We ran DFT (PBE) on HfO8SiTi2 (No. 12) (-1% (001) biaxial strain) and found that its a-axis lattice constant is 8.970 Å, its cell length b is 5.926 Å, its c is 4.669 Å, its density ρ is 5.759 g/cm3, its nearest-neighbor distance averaged over all atoms is 1.876 Å and its smallest first-neighbour distance of silicon is 1.781 Å. We ran DFT (PBEsol) on AgAs2CaCo (No. 119) (-0.75% (110) biaxial strain) (remark: not the ground state) and found that its a-axis lattice constant is 4.144 Å, its c is 10.50 Å, its density ρ is 6.570 g/cm3, its nearest-neighbor distance averaged over all atoms is 2.615 Å, its smallest first-neighbour distance of arsenic is 2.477 Å and its distance from arsenic to the furthest atom in its first coordination sphere is 2.535 Å.